First-principles data

zirconium nickel antimonide Zr3NiSb7 (space group Pnma, no. 62) | r2SCAN | antimony 5p occupation number per atom 3.4 | centroid of the occupied Sb 5p PDOS (E_F = 0) -3.20 eV